DFT results

Crystal  Symmetry  System  Theory  Remark  Result
CaCu2O2  I41/amd  electrons  r²SCAN with spin–orbit coupling  -  maximum S²σ/τ at 300 K for abs(S) ≥ 100 μV/K 2.1 ×10¹⁰ W/(m K² s); maximum S²σ/τ at 600 K for abs(S) ≥ 100 μV/K 5.7 ×10¹⁰ W/(m K² s)
Ca2GaGeN  P21/m  mobile holes (h⁺)  r²SCAN with spin–orbit coupling  The undoped crystal's own electrons and holes change the coefficient by 10 μV/K or more up to 10¹⁹ per cm³ at 300 K, up to 10¹⁹ at 600 K and up to 10²⁰ at 900 K, and the second set's often at heavier doping and lower temperature too. Those values hang on the gap, and on giving electrons and holes the same relaxation time. r2SCAN usually makes a gap too narrow. HSE06 gives these bands a gap of 0.42 eV  maximum PF/τ at 300 K 6.1 ×10¹⁰ W/(m K² s); maximum PF/τ at 600 K 20 ×10¹⁰ W/(m K² s); maximum PF/τ at 900 K 35 ×10¹⁰ W/(m K² s)
As3Be2PSi2  C2  mobile holes (h⁺)  HSE06 with spin–orbit coupling  -  maximum PF/τ at 300 K 10 ×10¹⁰ W/(m K² s); maximum PF/τ at 600 K 35 ×10¹⁰ W/(m K² s); maximum PF/τ at 900 K 68 ×10¹⁰ W/(m K² s)
Bi3O4Cl  C2/c  holes  HSE06 with spin–orbit coupling  -  maximum PF/τ at 300 K 9.5 ×10¹⁰ W/(m K² s); maximum PF/τ at 600 K 14 ×10¹⁰ W/(m K² s); maximum PF/τ at 900 K 16 ×10¹⁰ W/(m K² s)
BaAu2SnS4  I222  holes  r²SCAN with spin–orbit coupling  The undoped crystal's own electrons and holes change the coefficient by 10 μV/K or more up to 10¹⁸ per cm³ at 900 K, and the second set's often at heavier doping and lower temperature too. Those values hang on the gap, and on giving electrons and holes the same relaxation time. r2SCAN usually makes a gap too narrow. HSE06 gives these bands a gap of 1.46 eV  maximum PF/τ at 300 K 3.8 ×10¹⁰ W/(m K² s); maximum PF/τ at 600 K 9.8 ×10¹⁰ W/(m K² s); maximum PF/τ at 900 K 16 ×10¹⁰ W/(m K² s)
Sr5Nb4O15  P-3m1  holes  r²SCAN with spin–orbit coupling  -  maximum PF/τ at 300 K 13 ×10¹⁰ W/(m K² s); maximum PF/τ at 600 K 24 ×10¹⁰ W/(m K² s); maximum PF/τ at 900 K 28 ×10¹⁰ W/(m K² s)
AgGaOS  P21/c  n-type carriers  r²SCAN with spin–orbit coupling  -  maximum S²σ/τ at 900 K for abs(S) ≥ 100 μV/K 12 ×10¹⁰ W/(m K² s)
BeCdS2  I-42d  mobile holes (h⁺)  HSE06 with spin–orbit coupling  -  maximum S²σ/τ at 300 K for abs(S) ≥ 100 μV/K 15 ×10¹⁰ W/(m K² s)
BaZnCl4  Pbcn  holes  r²SCAN with spin–orbit coupling  -  maximum PF/τ at 300 K 5.2 ×10¹⁰ W/(m K² s); maximum PF/τ at 600 K 13 ×10¹⁰ W/(m K² s); maximum PF/τ at 900 K 15 ×10¹⁰ W/(m K² s)
AlPSi  R3m  mobile holes (h⁺)  HSE06 with spin–orbit coupling  -  maximum PF/τ at 300 K 8.1 ×10¹⁰ W/(m K² s); maximum PF/τ at 600 K 20 ×10¹⁰ W/(m K² s); maximum PF/τ at 900 K 34 ×10¹⁰ W/(m K² s)
AsGa  P42/mnm  mobile holes (h⁺)  HSE06 with spin–orbit coupling  -  maximum PF/τ at 300 K 4.4 ×10¹⁰ W/(m K² s); maximum PF/τ at 600 K 17 ×10¹⁰ W/(m K² s); maximum PF/τ at 900 K 38 ×10¹⁰ W/(m K² s)
C5H5Cs  Pnma  holes  r²SCAN with spin–orbit coupling  The holes are so heavy that they may hop rather than move in bands, which the calculation assumes  maximum PF/τ at 300 K 18 ×10¹⁰ W/(m K² s); maximum PF/τ at 600 K 20 ×10¹⁰ W/(m K² s); maximum PF/τ at 900 K 20 ×10¹⁰ W/(m K² s)
InTe  R-3m  n-type carriers  r²SCAN with spin–orbit coupling  The undoped crystal's own electrons and holes change the coefficient by 10 μV/K or more up to 10¹⁸ per cm³ at 600 K and up to 10¹⁹ at 900 K, and the second set's often at heavier doping and lower temperature too. Those values hang on the gap, and on giving electrons and holes the same relaxation time. r2SCAN usually makes a gap too narrow. HSE06 gives these bands a gap of 0.84 eV  maximum PF/τ at 300 K 7.6 ×10¹⁰ W/(m K² s); maximum PF/τ at 600 K 22 ×10¹⁰ W/(m K² s); maximum PF/τ at 900 K 39 ×10¹⁰ W/(m K² s)
AgCaFSe  P4/nmm  n-type carriers  r²SCAN with spin–orbit coupling  -  maximum PF/τ at 300 K 2.2 ×10¹⁰ W/(m K² s); maximum PF/τ at 600 K 5.9 ×10¹⁰ W/(m K² s); maximum PF/τ at 900 K 10 ×10¹⁰ W/(m K² s)
Ba2GaGeN  P21/m  holes  r²SCAN with spin–orbit coupling  The undoped crystal's own electrons and holes change the coefficient by 10 μV/K or more up to 10¹⁹ per cm³ at 300 K, up to 10²⁰ at 600 K and up to 10²⁰ at 900 K, and the second set's often at heavier doping and lower temperature too. Those values hang on the gap, and on giving electrons and holes the same relaxation time. r2SCAN usually makes a gap too narrow. HSE06 gives these bands a gap of 0.37 eV  maximum PF/τ at 300 K 14 ×10¹⁰ W/(m K² s); maximum PF/τ at 600 K 25 ×10¹⁰ W/(m K² s); maximum PF/τ at 900 K 34 ×10¹⁰ W/(m K² s)
H6Mg2Os  Fm-3m  n-type carriers  HSE06 with spin–orbit coupling  -  maximum PF/τ at 300 K 22 ×10¹⁰ W/(m K² s); maximum PF/τ at 600 K 61 ×10¹⁰ W/(m K² s); maximum PF/τ at 900 K 110 ×10¹⁰ W/(m K² s)
Sb2Sr  P21/m  n-type carriers  r²SCAN with spin–orbit coupling  The undoped crystal's own electrons and holes change the coefficient by 10 μV/K or more up to 10¹⁹ per cm³ at 300 K, up to 10²⁰ at 600 K and up to 10²⁰ at 900 K, and the second set's often at heavier doping and lower temperature too. Those values hang on the gap, and on giving electrons and holes the same relaxation time. r2SCAN usually makes a gap too narrow. HSE06 gives these bands a gap of 0.07 eV  maximum PF/τ at 300 K 31 ×10¹⁰ W/(m K² s); maximum PF/τ at 600 K 77 ×10¹⁰ W/(m K² s); maximum PF/τ at 900 K 110 ×10¹⁰ W/(m K² s)
Ag5AsSe4  P1  electrons  r²SCAN with spin–orbit coupling  The undoped crystal's own electrons and holes change the coefficient by 10 μV/K or more up to 10¹⁸ per cm³ at 900 K, and the second set's often at heavier doping and lower temperature too. Those values hang on the gap, and on giving electrons and holes the same relaxation time. r2SCAN usually makes a gap too narrow. HSE06 gives these bands a gap of 1.52 eV  maximum PF/τ at 300 K 12 ×10¹⁰ W/(m K² s); maximum PF/τ at 600 K 31 ×10¹⁰ W/(m K² s); maximum PF/τ at 900 K 47 ×10¹⁰ W/(m K² s)
Cu2HgSiSe4  I-42m  electrons  r²SCAN with spin–orbit coupling  The undoped crystal's own electrons and holes change the coefficient by 10 μV/K or more up to 10¹⁸ per cm³ at 600 K and up to 10¹⁹ at 900 K, and the second set's often at heavier doping and lower temperature too. Those values hang on the gap, and on giving electrons and holes the same relaxation time. r2SCAN usually makes a gap too narrow. HSE06 gives these bands a gap of 0.88 eV  maximum S²σ/τ at 300 K for abs(S) ≥ 100 μV/K 0.86 ×10¹⁰ W/(m K² s); maximum S²σ/τ at 600 K for abs(S) ≥ 100 μV/K 4.7 ×10¹⁰ W/(m K² s)
CdCu2GeS3Se  Cm  n-type carriers  r²SCAN with spin–orbit coupling  The undoped crystal's own electrons and holes change the coefficient by 10 μV/K or more up to 10¹⁸ per cm³ at 900 K, and the second set's often at heavier doping and lower temperature too. Those values hang on the gap, and on giving electrons and holes the same relaxation time. r2SCAN usually makes a gap too narrow. HSE06 gives these bands a gap of 1.40 eV  maximum PF/τ at 300 K 2.1 ×10¹⁰ W/(m K² s); maximum PF/τ at 600 K 8.2 ×10¹⁰ W/(m K² s); maximum PF/τ at 900 K 17 ×10¹⁰ W/(m K² s)
CaSiSr  Pnma  n-type carriers  HSE06 with spin–orbit coupling  -  maximum S²σ/τ at 300 K for abs(S) ≥ 100 μV/K 3.2 ×10¹⁰ W/(m K² s); maximum S²σ/τ at 600 K for abs(S) ≥ 100 μV/K 12 ×10¹⁰ W/(m K² s)
CaGeO3  C2/c  mobile holes (h⁺)  r²SCAN with spin–orbit coupling  -  maximum PF/τ at 300 K 12 ×10¹⁰ W/(m K² s); maximum PF/τ at 600 K 16 ×10¹⁰ W/(m K² s); maximum PF/τ at 900 K 17 ×10¹⁰ W/(m K² s)
AgH3C5O3S  P-1  mobile holes (h⁺)  HSE06 with spin–orbit coupling  -  maximum PF/τ at 300 K 12 ×10¹⁰ W/(m K² s); maximum PF/τ at 600 K 14 ×10¹⁰ W/(m K² s); maximum PF/τ at 900 K 14 ×10¹⁰ W/(m K² s)
CaSi2O5  P-1  holes  HSE06 with spin–orbit coupling  -  maximum PF/τ at 300 K 8.2 ×10¹⁰ W/(m K² s); maximum PF/τ at 600 K 11 ×10¹⁰ W/(m K² s); maximum PF/τ at 900 K 13 ×10¹⁰ W/(m K² s)